Calculated properties

gas-phase reaction VCp2 + NH3 → VCp(NH2) + CpH by CCSD(T)//PBE0-D3(BJ) (remark: not checked against measurements; the saddle lies below the separated products; the barrier from the reactants' complex may be much higher) -> Δ‡H (one step, 298 K, from separated reactants) 165.6 kJ/mol
wurtzite AlN with B on 16.7% of the cation sites, stress-free, one quasi-random Al40B8N48 cell by r2SCAN+rVV10 -> open-circuit LA velocity along c, v_L^D 11.23 km s⁻¹
monoclinic HfO2, Au at an interstitial site by r2SCAN with HSE06 band edges (remark: a lower state may be missing; spin-orbit coupling matters here, and is left out; less sure for a partly filled d or f shell; the carriers may be the host's own; a charge may not be stable; the host's gap may be too narrow) -> (2+/+) charge transition level above the VBM 2.08 eV, (2+/+) charge transition level below the CBM 3.60 eV
amorphous SiO2 surface carrying 4.1 × 10¹⁴ OH/cm², band of the O-H stretch of hydrogen-bonded OH bonded to Si (one mode per cell) at the reacting site before the step O-H* + O-MoCl4* → (O)2MoCl3* + HCl (earlier: MoCl5 binds at O-H and loses Cl as HCl), 1.5 nm² cell by GGA-PBEsol (remark: one small patch, and a learned potential made the glass) -> average bond length for the stretching mode 0.982 Å
one added water molecule (whole or as two hydroxyls) in amorphous Ga-Zn oxide (Ga:Zn = 2:1), at a site beside a void where it rests at charge 0 as two hydroxyls, with O bonded to Zn at 1.99 Å, Zn at 2.00 Å, Zn at 2.18 Å, and O bonded to Zn at 2.01 Å, Zn at 2.04 Å, Ga at 2.12 Å by HSE06 (relaxed in HSE06) (remark: a learned potential made the glass; not checked against measurements, and a related check on crystals missed; one site in one model) -> E_2OH − E_molecule -1.01 eV
BN* on Al/Rh-terminated RhAl(110) by RPBE//rev-vdW-DF2 (remark: the same calculation in rev-vdW-DF2 missed its lab check) -> reaction energy to form it from the gases BH3, NH3 and H2 0.04 eV
HfO2/nitrided-SiO2 gate stack on Si(001), O atom (bonded to 2 Si at 1.65 to 1.66 Å with an angle of 142°; 1.7 Å from the defect's centre; 0.1 Å into the amorphous SiO2 from the Si/SiO2 interface at the channel's upper face) at a Si dangling bond (backed by two Si and one O) (charge 0; spin moment 1 μB; 0.4 Å into the Si from the Si/SiO2 interface at the channel's upper face) in a stack by HSE06 ΔSCF (remark: atoms' shifts narrowly missed their lab check; one small model of the interface; the mean of any spin-split line) -> E_B(O 1s, with defect) − E_B(O 1s, same atom without defect) -0.07 eV
amorphous indium gallium zinc oxide with an atomic ratio of In:Ga:Zn = 10:1:1, In atom (with a share of the trapped electrons; neighbours O at 2.18, 2.22, 2.24, 2.30 and 2.63 Å; nearest metal In at 3.15 Å; 1.86 Å from the defect) at an O vacancy (charge 0; the missing O was bonded to 2 In and 1 Zn; nearest metals In at 1.7 Å, In at 1.9 Å, Zn at 2.1 Å, In at 3.4 Å and In at 3.5 Å) by HSE06 ΔSCF on r2SCAN geometries (remark: not checked against measurements; a learned potential made the glass; it may ionize in a larger cell) -> ΔE_B(In 3d) with respect to the pristine-film In average -0.28 eV
bare Rh(111) surface, surface Rh atom (bonded to 9 Rh, and to C and Al of the adsorbate; 0.2 Å above the adsorbate-free surface's top heavy atom; one of 2 alike) beside intact adsorbed AlMe3, coverage 1.01 per nm² by r2SCAN on r2SCAN+rVV10 geometries -> net Bader charge of the rhodium atom in the ground state -0.18 e, net Bader charge of the core-ionized rhodium atom, core-hole charge included -0.24 e
slab of Si(111) whose top-layer atoms are each capped with one H, etch step (*Si)Ge(OH)3 + HF(g) → *SiH + GeF(OH)3(g) (HF breaking the last Ge-Si back bond), 1.15 nm² cell by r2SCAN+rVV10 (remark: its k-points omit Γ, so the gap may be too wide) -> slab LUMO energy vs. vacuum after reaction, with any gas-phase product removed -3.62 eV
amorphous indium gallium zinc oxide with an atomic ratio of In:Ga:Zn = 1:4:1, Ga atom (bonded to 5 O; 3.03 Å from the defect) at an O vacancy holding one H (charge -1; as H on metal; the missing O was bonded to 1 In and 2 Ga; nearest metals Ga at 1.4 Å, In at 1.9 Å, Ga at 2.1 Å, In at 3.4 Å and Ga at 3.5 Å) by LAK on r2SCAN geometries (remark: such values missed their lab check; a learned potential made the glass; metals trap two of the electrons, and in HSE06 such forms are almost never as stable as charge +1) -> gallium-71 quadrupolar coupling C_Q -7.9 MHz
a-InGaZnO4, O atom (bonded to 2 In, 1 Ga and 1 Zn; 3.27 Å from the defect) at an O vacancy (charge 0; the missing O was bonded to 1 Ga and 3 Zn; nearest metals Zn at 1.7 Å, Zn at 1.8 Å, Ga at 1.8 Å, Zn at 2.6 Å and In at 3.4 Å) by LAK on r2SCAN geometries (remark: such values missed their lab check; a learned potential made the glass) -> electric quadrupole coupling constant C_Q of the O-17 nucleus 2.14 MHz